DFT results

the scandium rhodium germanide ScRhGe (space group No. 189) (r2SCAN-optimized geometry) was studied in HSE06 + Boltzmann transport with a constant relaxation time (remark: the same calculation in r2SCAN missed its lab check on Hall coefficients for a constant mean free path; the mean Hall coefficient's sign depends on the scattering that is assumed; so anisotropic that a polycrystal's value can lie far from the mean), where its ordinary Hall coefficient R<sub>0</sub> at 295 K in a weak field parallel to a (negative for electron-like carriers) equals 3.89 ×10⁻¹⁰ m³/C, its ordinary Hall resistivity per unit field ρ<sub>H</sub>/B at 295 K for weak B along c (negative for electron-like conduction) equals 23.8 ×10⁻¹⁰ m³/C and its direction-averaged ordinary low-field Hall coefficient R<sub>H</sub> at 295 K (negative for electrons) equals 10.5 ×10⁻¹⁰ m³/C.
the aqueous conversion of [Ce(NH2OH)(H2O)7]³⁺ (dodecahedral, doublet, ligand bound by 1 O on N, protonated at amine N) to [Ce(NH2OH)(H2O)6]³⁺ (capped trigonal prismatic, doublet, ligand bound by 1 O on N, protonated at amine N) (balanced by liquid water; ligand, in any protonation state: hydroxylamine) was studied in LC-ωPBE-D3(BJ)/SMD//B3LYP-D4 with no outer waters (remark: not checked against measurements), where its standard Gibbs free energy change at 25 °C equals -1.8 kJ/mol.